Calculated properties

| Crystal | Space group | Method | Result |
|---|---|---|---|
| MgAgPO4 | P-1 | HSE06 hybrid DFT | calculated minimum direct energy gap 3.67 eV; calculated band gap with SOC 3.57 eV |
| Al2Zn4Zr3 | C2/m | r2SCAN meta-GGA | absorption cross section per unit volume of a small sphere in water from 400 to 700 nm 15 μm²/μm³; absorption cross section per unit volume of a small sphere in water from 700 to 1350 nm 5.6 μm²/μm³ |
| GaNaSiSe4 | Cmcm | r2SCAN+rVV10 | number of 4s electrons per gallium atom in filled states 1.0; DOS-weighted average of E − E_VBM over occupied Ga 4s states -7.41 eV; number of 4p electrons per gallium atom in filled states 1.7; number of 3p electrons per silicon atom in filled states 2.2; number of 4p electrons per selenium atom in filled states 4.6; DOS-weighted average of E − E_VBM over occupied Se 4p states -2.58 eV |
| C18H12CoN2S2 | P21/c | r2SCAN+rVV10 | compression modulus 17 GPa |
| C17H15ClO2S | P-1 | r2SCAN+rVV10 | ΔE_hull 207 meV per atom; cohesive energy Ec 5.00 eV atom⁻¹; ρ_calc 1.46 g/cc |
| ThCu2K2Te4 | C2/m | r2SCAN+rVV10 | calculated energy band gap 0.57 eV |
| Zr8C3N4 | C2/m | r2SCAN meta-GGA | average Zr Bader charge 1.79 e; average C Bader charge -2.19 e; average N Bader charge -1.94 e |
| K3HgN5O11 | Pnma | HSE06 hybrid DFT | calculated minimum direct energy gap 4.23 eV; calculated band gap with SOC 4.22 eV; calculated SOC-corrected minimum direct gap 4.22 eV |
| Ag5Sb | P-62m | r2SCAN meta-GGA | Ag 4d partial density of states at the Fermi level per eV per Ag atom 0.052; Sb 5s partial density of states at the Fermi level per eV per Sb atom 0.068; Sb 5p partial density of states at the Fermi level per eV per Sb atom 0.70 |
| BiSnCu | F-43m | r2SCAN meta-GGA | average volume per atom 24.3 Å³/atom |
| Bi3Ba4KO | I4/mcm | r2SCAN+rVV10 | compression modulus 27 GPa |
| La4GeCBi | Cmcm | r2SCAN meta-GGA | occupied Bi 6p band centre relative to EF -2.64 eV |